4H-silicon carbide (P63mc), Zr substitutional on Si, 4H polytype, quasi-cubic (k) Si site, neutral by DFT-r2SCAN → off-center displacement of Zr 0.07 angstrom